| Crystal | Symmetry | System | Functional | Result | experimental value |
|---|---|---|---|---|---|
| ScAlO3 | P63/mmc | - | r²SCAN | bulk modulus B 211 GPa | ScAlO3 (GdFeO3-type perovskite, Pnma): bulk modulus = 218 GPa (isothermal, from high-pressure compression) |
| lutetium scandium nitride Lu3Sc2N4 | R-3m | NM calculation | r²SCAN | G 85.5 GPa; E 214 GPa | - |
| Ra2P2S6 | P-3m1 | - | r2SCAN+rVV10 | formation energy from the elements -1.35 eV atom⁻¹ | - |
| Hf2CuAl9 intermetallic | P4/mmm | - | r²SCAN | G 48 GPa; E 126 GPa | - |
| lanthanum samarium aluminum oxide LaSmAl2O6 | Pmn21 | (210) face | r²SCAN | specific surface energy 1.62 J/m^2 | - |
| actinium arsenide AcAs | Fm-3m | - | r2SCAN+rVV10 | G 42 GPa; E 104 GPa | - |
| La2SbS | R-3m | - | r2SCAN+rVV10 | volume 29.8 A^3/atom | - |
| TiGe2 | Cmcm | - | LDA | density ρ 7.01 g/cc; E_compound − E_competing phases 9 meV per atom; D(E_F) 0.28 per eV per atom | TiGe2 (TiSi2 type, Fddd): density = 6.69 g/cm³ (X-ray) |